According to r2SCAN+rVV10, a Sb-for-S substitution (Sb_{S}) (next to 1 Cu and 3 Ti) in Cu2Ti3CrS8 [R-3m] (site fraction 1/16) (remark: not the ground state) has a density of states within about 0.4 eV of the Fermi level of 0.357 states/eV per atom and a largest spin moment on one atom of 2.861 μB.
According to LDA, the (10-10) surface of SrIn5 [P6/mmm] (slab thickness = 13.4 Å) has a work function of 4.01 eV.
According to r²SCAN, a Li-for-Al substitution (Li_{Al}) in NiAs-type AlAs (site fraction 1/18) (remark: doubtful) has a density of states within about 0.4 eV of the Fermi level of 0.300 states/eV per atom.
At the r²SCAN level, ZrMnGe2 [P4/nmm] shows a formation energy of -0.53 eV/atom.
According to HISS, neutral antisite Si on the Br sublattice (Si_{Br}) in a sheet of Ac2SiBr2 (periodic cell with 35 atoms) (remark: doubtful) has a net spin moment of the cell of 1 μB.
At the HSE level, the (010) surface of RhSbO4 [P21/c] (slab thickness = 4.6 Å) shows a calculated band gap of 2.61 eV.
At the SevenNet-l3i5+D3(BJ) (machine-learned potential) level, Mo substituting for Cd in CdAs2 [I4122] (1 in 16) shows a substitution energy of 1.19 eV.
According to r²SCAN, the (110) surface of ScZr2Fe [Pnma] (slab thickness = 7.7 Å) has a density of states within about 0.2 eV of the Fermi level of 1.041 states/eV per atom.